Simulation summary

Hf2Zr4Pt3AuNi2Al6 in Cm
functional: MGGAC
near-Fermi-level density of states (DOS, window half-width ≈ 0.4 eV): 0.392 states/eV per atom

Y4SiPTe2 in P2/m, neutral Te vacancy (site 1 of 2), 32-atom cell, from the pure elements
functional: r²SCAN+SOC
remark: doubtful: it includes the strain energy of another functional's geometry
E_form: 4.17 eV